compound & space group & case & theory & remark & top optical phonon [cm⁻¹] \\
\hline
rubidium gold fluoride (RbAuF6) & R-3 & - & r2SCAN+D3(BJ)-ATM & without LO-TO splitting & 625 \\
Ge3PbSi2 & P3m1 & at the lattice parameters of SnSi2Ge3 & r²SCAN & without LO-TO splitting & 397 \\